First-principles data

wurtzite CoO(0001) with 5.7 bridging OH per nm² (a model of cobalt's native oxide), reaction O-H* + Ru(EtCp)2 → O-Ru(EtCp)* + EtCpH (Ru(EtCp)2 = bis(ethylcyclopentadienyl)ruthenium) at a full inhibitor layer of acetylacetone (enol) (bound by Hacac + OH* → C5H7O2* + H2O; 2.8 per nm²), less one molecule per cell,, 1.40 nm² cell, gas at 10 Pa; transition-state theory on rev-vdW-DF2//r2SCAN+rVV10 (remark: not checked against measurements; an unconfirmed saddle; its electronic state is in doubt; other bonds change too; this method nearly closes the oxide's gap; with estimated vibrations); log10 of the net rate per site in s⁻¹, ignoring competing reactions (150 °C): -24.9; log10 of the net rate per site in s⁻¹, ignoring competing reactions (250 °C): -20.3; log10 of the net rate per site in s⁻¹, ignoring competing reactions (350 °C): -17.2